Computed values

SiHCl3 adsorbed on Mo(111) by detailed balance with unit sticking on rev-vdW-DF2 (remark: this method missed its lab check on binding energies; some starts fell apart, so it may be short-lived) -> log10 of the desorption rate constant in s⁻¹ (200 °C) 8.5, log10 of the desorption rate constant in s⁻¹ (300 °C) 9.7, log10 of the desorption rate constant in s⁻¹ (400 °C) 10.5
180° DW on (100) in tetragonal PbTi0.667Zr0.333O3, random solid solution, one 180-site model by r2SCAN on r2SCAN+rVV10 geometries (remark: not checked against measurements; the walls aren't all flat) -> wall energy 150 mJ/m²